| formula | system | method | remark | result |
|---|---|---|---|---|
| Si(100)-(2×1), with one Cl on each dimer atom | etch step (*Si)2SiCl2 + HCl(g) → (*Si)SiCl3 + *SiH (HCl breaking the Si-Si back bond; once the site has reacted with 1 HCl), 1.18 nm² cell | HSE06-D3(BJ)//r²SCAN+rVV10 | not checked against measurements; includes the strain of a crowded layer | E_ads before reaction (negative = bound) -0.20 eV; energy of the product relative to the separated reactants -0.48 eV |
| SiO2(101) surface (α-cristobalite) bearing 4.9 OH/nm² as single silanols | reaction O-SiH(NMe2)2* + N2O → O-Si(NMe2)2(OH)* + N2 (oxidant's insertion; following O-H* + SiH(NMe2)3 → O-SiH(NMe2)2* + HNMe2; the grafted Si is bonded to one O of the surface), cell cross-section 1.63 nm² parallel to the surface | r²SCAN+rVV10 | not checked against measurements | E_ads before reaction (negative = bound) -0.35 eV; ΔE_rxn from the separated reactants to the separated products -3.99 eV; best-site reaction energy including product desorption, from separated reactants to separated products (best of the sites found) -4.20 eV; E(adsorbed products) − E(separated reactants), before desorption -4.14 eV; desorption energy of the volatile product 0.16 eV |
| Si0.5Ge0.5(100)-(2×1) surface, each dimer atom capped by one H | etch step (*Ge)Ge(OH)3 + H2O(g) → *GeH + Ge(OH)4(g) (H2O breaking the last Ge-Ge back bond; once the site has reacted with 2 H2O), simulation cell with a 1.22 nm² cross-section parallel to the surface | ωB97M-V//r²SCAN+rVV10 | not checked against measurements; one random arrangement of the alloy | E_ads before reaction (negative = bound) -0.44 eV; ΔE_rxn (separated reactants → separated products) 0.26 eV; energy of the adsorbed products relative to the separated reactants, before desorption -0.29 eV; energy to desorb the gaseous product 0.55 eV |
| bare m-HfO2(001) surface | etch step *HfF3 + HF(g) → *HfF3-F + H (on 1 OH) (HF splitting its H-F bond; once the site has reacted with 3 HF), simulation cell with a 1.06 nm² cross-section parallel to the surface | HSE06-D3(BJ)//r²SCAN+rVV10 | not checked against measurements; the surface is metastable, as it has a lower form | E_ads before reaction (negative = bound) -0.63 eV; energy of the product relative to the separated reactants -1.32 eV |
| otherwise H-covered Ge(001)-2×1 | reaction H2O(g) → OH* + H* (dissociative adsorption) at the two atoms of one dimer (bare Ge and bare Ge), 2.56 nm² cell | HSE06-D3(BJ)//r²SCAN+rVV10 | not checked against measurements | E_ads before reaction (negative = bound) -0.55 eV; E(product) − E(separated reactants) -1.28 eV |
| adsorbate-free GaAs(110) | reaction Zn(CH3)2(g) → ZnCH3* + CH3* (dissociative adsorption; ZnCH3 goes to the As atom and CH3 to the Ga atom) at two bonded surface atoms (bare Ga and bare As), cell cross-section 1.35 nm² parallel to the surface | rev-vdW-DF2//r²SCAN+rVV10 | not checked against measurements | E_ads before reaction (negative = bound) -0.28 eV; E(product) − E(separated reactants) -1.08 eV |
| adsorbate-free β-Si3N4(10-10) | etch step PF3(g) → F (on 1 Si) + PF2 (on 1 N), with the surface's N-Si and N-Si parted (PF3 breaking its P-F bond), computational cell spanning 1.32 nm² in the surface plane | RPBE//r²SCAN+rVV10 | not checked against measurements | adsorption energy E_ads before reaction (negative = exothermic) -0.29 eV; energy change on forming the product from the separated reactants -3.15 eV |